DFT results

DFT-r2SCAN gives Ti2NbC2 (space group C2/c) a G of 129 GPa and a Young's modulus of elasticity of 317 GPa. QSGW with the vertex predicts that MgNbRuIn (space group #216) has a QP energy gap at the vertex-corrected QSGW level of 0.68 eV and a minimum direct band gap from QSGW with vertex corrections of 1.15 eV.